First-principles data

Task: estimate the DFT (r2SCAN) result for ScHf intermetallic in Pmma, orthorhombic.
Answer: total magnetic moment per atom 0.00 Bohr magnetons per atom

Task: estimate the DFT (r2SCAN) result for SrMg3Ga intermetallic in P2_1/m, monoclinic.
Answer: total magnetic moment per atom 0.00 Bohr magnetons per atom

Q: What does DFT (r2SCAN) give for Y2Ga3 intermetallic in Cmcm, orthorhombic (remark: the magnetic order is undecided)?
A: The total magnetic moment per atom is 0.05 Bohr magnetons per atom.

Q: What does DFT (r2SCAN) give for TbScGe in I4/mmm (remark: 4f moments left out)?
A: The total magnetic moment per atom is 0.30 Bohr magnetons per atom.

Q: What does DFT (r2SCAN) give for Ca3Au2Bi2 in Cmmm?
A: The total magnetic moment per atom is 0.00 Bohr magnetons per atom.

Task: estimate the hybrid DFT (HSE06) result for SrCa2WN4 (strontium calcium tungsten nitride) in Pbca, orthorhombic.
Answer: total magnetic moment per atom 0.00 Bohr magnetons per atom

Q: What does DFT (r2SCAN) give for CdPt3O6 (cadmium platinum oxide) in Cmmm, orthorhombic?
A: The total magnetic moment per atom is 0.00 Bohr magnetons per atom.

Q: What does rev-vdW-DF2 give for PtBi2 in P31m?
A: The total magnetic moment per atom is 0.00 Bohr magnetons per atom.

Q: What does DFT (r2SCAN) give for Mg4Te3S in Pmm2, orthorhombic?
A: The total magnetic moment per atom is 0.00 Bohr magnetons per atom.

Task: estimate the r2SCANh result for RbCuO2 (rubidium copper oxide) in Cmcm, orthorhombic.
Answer: total magnetic moment per atom 0.00 Bohr magnetons per atom

Q: What does DFT (r2SCAN) give for half-Heusler NbRuSb?
A: The total magnetic moment per atom is 0.00 Bohr magnetons per atom.

Task: estimate the r2SCAN+rVV10 result for Ho3ONSe2 in C2/m, monoclinic (remark: 4f moments left out).
Answer: total magnetic moment per atom 0.00 Bohr magnetons per atom

Q: What does DFT (r2SCAN) give for tetragonal Sr2ZnMoO6?
A: The total magnetic moment per atom is 0.00 Bohr magnetons per atom.

Task: estimate the DFT (r2SCAN) result for Pd4Zn3 intermetallic in R-3, rhombohedral.
Answer: total magnetic moment per atom 0.00 Bohr magnetons per atom

Task: estimate the DFT (PBEsol) result for Pr5Os2Ag intermetallic in I4/mcm, tetragonal (remark: 4f moments left out).
Answer: total magnetic moment per atom 0.00 Bohr magnetons per atom

Measurements on Mn3Ge (D0_22, I4/mmm) find a saturation moment per atom of 0.23 μB (298 K, composition Mn3.4Ge).
Q: What does DFT (r2SCAN) give for D019 Mn3Ge?
A: The total magnetic moment per atom is 0.66 Bohr magnetons per atom.